formula; space group; method; bulk modulus [GPa]
RuIr2Si2; P-3m1; PBEsol; 256